First-principles data

BaSrCa2Zn4Sn4 (C2/m)
functional: PET-OMat-S (machine-learned potential)
enthalpy of formation: -0.51 eV/atom

intermetallic Fe5IrCo8 (Amm2)
functional: DFT-r2SCAN
enthalpy of formation: -0.03 eV/atom

SnSi8C (Cm)
functional: SCAN
remark: doubtful: it includes the strain energy of another functional's geometry
enthalpy of formation: 0.21 eV/atom

intermetallic Ti5TaCo6 (Cmmm)
functional: r2SCAN+rVV10
remark: doubtful: it includes the strain energy of another functional's geometry
enthalpy of formation: -0.39 eV/atom